DFT results

- strontium nitride fluoride (R-3m, #166), 300 K: r²SCAN median group velocity of heat-carrying phonons along the direction of highest thermal conductivity 2.2 km/s, τ_median of heat carriers along the axis of largest κ 2.3 ps
- Tb2SnS5 (Pbam): r²SCAN dimensionless Fröhlich hole–LO-phonon coupling strength 1.2, Frohlich parameter (electron) 0.64
- MgZnSeS (P3m1): r²SCAN ε_s 8.1
- InO(OH) (Pmn21), at 300 K: r²SCAN median phonon mean free path for heat conduction 56 nm, median group speed of heat-conducting phonon modes 3.0 km/s, τ_median of heat-conducting phonons 18 ps
- Cu2In2S3Te (C2, #5), electron transport: r2SCAN+SOC (remark: The undoped crystal's own electrons and holes change the coefficient by 10 μV/K or more up to 10¹⁸ per cm³ at 600 K and up to 10¹⁹ at 900 K, and the second set's often at heavier doping and lower temperature too. Those values hang on the gap, and on giving electrons and holes the same relaxation time. r2SCAN usually makes a gap too narrow. HSE06 gives these bands a gap of 1.01 eV) Seebeck coefficient S at T = 300 K and doping concentration 1e+18 cm⁻³ -184 μV K⁻¹, Seebeck coefficient S at T = 300 K and doping concentration 1e+19 cm⁻³ -64 μV K⁻¹, Seebeck coefficient S at T = 300 K and doping concentration 1e+20 cm⁻³ -24 μV K⁻¹
- BaLu2Te4 (Pnma, #62): r2SCAN+rVV10 rms vibrational amplitude of Te in the a direction at 298 K 0.100 Å, √⟨u_b²⟩ of Te at 298 K 0.096 Å, r.m.s. amplitude of thermal vibration of Te along the c-axis at T = 298 K 0.101 Å
- manganese chromate (Cmcm, #63): r2SCAN+U average on-site harmonic force constant for manganese 140 N/m, average on-site harmonic force constant for chromium 932 N/m, average on-site harmonic force constant for oxygen 245 N/m
- Zn2SnSe4 (I-42m), at 300 K: r2SCAN+rVV10 median phonon mean free path for heat conduction 73 nm, median group speed of heat-conducting phonon modes 1.9 km/s, τ_median of heat-conducting phonons 37 ps